| crystal | space group | system | functional | result |
|---|---|---|---|---|
| Ba6AgBi2I3 | C2/m | - | r²SCAN+rVV10 | formation energy relative to the convex hull 41 meV atom⁻¹; cohesive energy per atom 3.49 eV atom⁻¹; density of states at the Fermi level 0.35 per eV per atom; band value of the electronic specific heat coefficient 9.8 mJ/(mol K²); ρ_calc 5.38 g cm⁻³; ΔE_f with SOC -1.319 eV atom⁻¹ |
| Ba₂N₂Se | C2/c, no. 15 | - | r²SCAN+rVV10 shifted to the HSE06 gap | absorption coefficient at 589 nm from direct transitions 35 per μm |
| In₃GaN₄ | Cm, no. 8 | - | r2SCAN meta-GGA | electron effective mass including polaronic renormalisation 0.064 mₑ; hole polaron effective mass 1.3 mₑ |
| CaCoO(AsO4) | P212121 | - | r²SCAN+U shifted to the HSE06 gap | static refractive index n(0) 1.96; high-frequency dielectric constant 3.86; refractive index at 589 nm 2.05; birefringence Δn at long wavelengths 0.293; optical birefringence at 589 nm 0.415; Abbe number 11 |
| In0.3125Ga0.6875As/In0.5Ga0.5As on InP(001) | - | - | HSE06+SOC | conduction band offset of In₀.₅Ga₀.₅As with respect to In₀.₃₁₂₅Ga₀.₆₈₇₅As -0.081 eV |
| Ag₃Au₂Zn₃ | Pmmm, no. 47 | gold-197 Mössbauer spectra | r2SCAN meta-GGA | quadrupole splitting ΔE_Q of Au -0.77 mm/s; electric field gradient V_zz at Au -6.50 ×10²¹ V/m²; asymmetry parameter η of the Au EFG tensor 0.84 |
| SnTe₃O₈ | Ia3̄, no. 206 | Sb_Sn, in the growth that favours it most | r²SCAN with HSE06 band edges | E_form (E_F at midgap) -0.43 eV |
| Tl₄GeS₄ | Cc, no. 9 | - | r²SCAN+SOC | intrinsic thermopower along the most conductive direction at 900 K 35 uV/K |